Computed values

Q: What does vdW-DF3-opt2 give for Ca3Cu2Pb2P4 (P-3m1, no. 164)?
A: The elongation of the crystal's equilibrium form is 1, the degree of flatness of the equilibrium particle shape is 4.97, the Wulff area fraction of the main facet family is 71 %, the weighted surface energy γ̄ (Wulff shape) is 0.38 J/m2, the formation energy ΔEf for a 5 nm crystallite is -0.643 eV/atom and the sphericity of the Wulff shape is 0.61.

Q: What does r2SCAN give for Sc5Ru3 (P63/mcm, no. 193)?
A: The elongation of the crystal's equilibrium form is 1, the degree of flatness of the equilibrium particle shape is 1.16, the Wulff area fraction of the main facet family is 28 %, the weighted surface energy γ̄ (Wulff shape) is 1.423 J/m2, the formation energy ΔEf for a 5 nm crystallite is -0.242 eV/atom and the sphericity of the Wulff shape is 0.97.

Task: estimate the r2SCAN+rVV10 result for In2SbP (P-4m2, no. 115).
Answer: elongation of the crystal's equilibrium form 1, degree of flatness of the equilibrium particle shape 1.01, Wulff area fraction of the main facet family 65 %, weighted surface energy γ̄ (Wulff shape) 0.62 J/m2, formation energy ΔEf for a 5 nm crystallite -0.075 eV/atom and sphericity of the Wulff shape 0.92

Q: What does r2SCAN+D4 give for PrIrCl (P-3m1, no. 164)?
A: The elongation of the crystal's equilibrium form is 1, the degree of flatness of the equilibrium particle shape is 13.05, the Wulff area fraction of the main facet family is 86 %, the weighted surface energy γ̄ (Wulff shape) is 0.22 J/m2 and the sphericity of the Wulff shape is 0.38.

Q: What does r2SCAN+rVV10 give for CoNi7Si8 (P-1, no. 2)?
A: The elongation of the crystal's equilibrium form is 1.13, the degree of flatness of the equilibrium particle shape is 1.04, the weighted surface energy γ̄ (Wulff shape) is 2.25 J/m2, the formation energy ΔEf for a 5 nm crystallite is -0.279 eV/atom and the sphericity of the Wulff shape is 0.95.

Task: estimate the r2SCAN result for La2NiPt (Amm2, no. 38).
Answer: elongation of the crystal's equilibrium form 1.11, degree of flatness of the equilibrium particle shape 1.1, Wulff area fraction of the main facet family 39 %, weighted surface energy γ̄ (Wulff shape) 0.876 J/m2, formation energy ΔEf for a 5 nm crystallite -0.588 eV/atom and sphericity of the Wulff shape 0.92

Q: What does r2SCAN+rVV10 give for BaSrLaBiO6 (P-1)?
A: The elongation of the crystal's equilibrium form is 1.04, the degree of flatness of the equilibrium particle shape is 1.038, the Wulff area fraction of the main facet family is 15 %, the weighted surface energy γ̄ (Wulff shape) is 1.11 J/m2, the formation energy ΔEf for a 5 nm crystallite is -2.508 eV/atom and the sphericity of the Wulff shape is 0.94.

Q: What does r2SCAN give for 9R-barium ruthenium trioxide (R-3m, no. 166)?
A: The elongation of the crystal's equilibrium form is 1.28, the degree of flatness of the equilibrium particle shape is 1, the Wulff area fraction of the main facet family is 49.9 %, the weighted surface energy γ̄ (Wulff shape) is 0.94 J/m2, the formation energy ΔEf for a 5 nm crystallite is -1.937 eV/atom and the sphericity of the Wulff shape is 0.91.

Q: What does r2SCAN+rVV10 give for Mg4RhAg3 (P4/mmm, no. 123)?
A: The elongation of the crystal's equilibrium form is 1, the degree of flatness of the equilibrium particle shape is 1.16, the Wulff area fraction of the main facet family is 40 %, the weighted surface energy γ̄ (Wulff shape) is 1.292 J/m2, the formation energy ΔEf for a 5 nm crystallite is -0.103 eV/atom and the sphericity of the Wulff shape is 0.95.

Q: What does r2SCAN give for HfMoSi (Pnma, no. 62)?
A: The elongation of the crystal's equilibrium form is 1.04, the degree of flatness of the equilibrium particle shape is 1.003, the Wulff area fraction of the main facet family is 35 %, the weighted surface energy γ̄ (Wulff shape) is 2.46 J/m2, the formation energy ΔEf for a 5 nm crystallite is -0.419 eV/atom and the sphericity of the Wulff shape is 0.94.

Task: estimate the r2SCAN result for Co21Ga2B6 (Fm-3m).
Answer: elongation of the crystal's equilibrium form 1, degree of flatness of the equilibrium particle shape 1, weighted surface energy γ̄ (Wulff shape) 2.33 J/m2, formation energy ΔEf for a 5 nm crystallite 0.064 eV/atom, sphericity of the Wulff shape 0.96 and proportion of the equilibrium crystal habit covered by {100} faces 21 %

Q: What does r2SCAN+rVV10 give for Tl3BS3 (P21/m)?
A: The elongation of the crystal's equilibrium form is 1.01, the degree of flatness of the equilibrium particle shape is 1.44, the Wulff area fraction of the main facet family is 43 %, the weighted surface energy γ̄ (Wulff shape) is 0.285 J/m2, the formation energy ΔEf for a 5 nm crystallite is -0.452 eV/atom and the sphericity of the Wulff shape is 0.90.

Q: What does r2SCAN+U+rVV10 give for wolframite nickel tungsten oxide?
A: The elongation of the crystal's equilibrium form is 1.1, the degree of flatness of the equilibrium particle shape is 1.22, the Wulff area fraction of the main facet family is 24 %, the weighted surface energy γ̄ (Wulff shape) is 1.18 J/m2, the formation energy ΔEf for a 5 nm crystallite is -1.844 eV/atom and the sphericity of the Wulff shape is 0.93.

Task: estimate the r2SCAN+rVV10 result for alpha-elemental tin (remark: with most of the surface rearranged).
Answer: elongation of the crystal's equilibrium form 1, degree of flatness of the equilibrium particle shape 1, weighted surface energy γ̄ (Wulff shape) 0.784 J/m2, formation energy ΔEf for a 5 nm crystallite 0.209 eV/atom and sphericity of the Wulff shape 0.98
As measured, Sn (I41/amd) has a mean surface energy of 0.673 J/m² (at melting point, in vacuum, zero creep).

Task: estimate the r2SCAN+rVV10 result for DyCrSe3 (Pnma, no. 62).
Answer: elongation of the crystal's equilibrium form 1.12, degree of flatness of the equilibrium particle shape 1.38, Wulff area fraction of the main facet family 20 %, weighted surface energy γ̄ (Wulff shape) 0.73 J/m2, formation energy ΔEf for a 5 nm crystallite -1.360 eV/atom and sphericity of the Wulff shape 0.90

Q: What does r2SCAN give for β-nickel diarsenate (C2/m, no. 12)?
A: The elongation of the crystal's equilibrium form is 1.25, the degree of flatness of the equilibrium particle shape is 1.113, the Wulff area fraction of the main facet family is 36 %, the weighted surface energy γ̄ (Wulff shape) is 0.75 J/m2, the formation energy ΔEf for a 5 nm crystallite is -1.205 eV/atom and the sphericity of the Wulff shape is 0.91.